DFT results

formula; symmetry; functional; remark; maximum zone-center phonon frequency (no LO-TO splitting) [cm^-1]
V2Ti2CN3; R-3m; MACE-MPA-0 (machine-learned potential); without LO-TO splitting; 628
CsCuSe (cesium copper selenide); Cmcm; PET-MAD-S 1.6 (machine-learned potential); without LO-TO splitting; 327
Na3GaI4 (sodium gallium iodide); I4/mmm; PBEsol; without LO-TO splitting; 130
La5CoAu2 intermetallic; Pbam; PBEsol; without LO-TO splitting; 146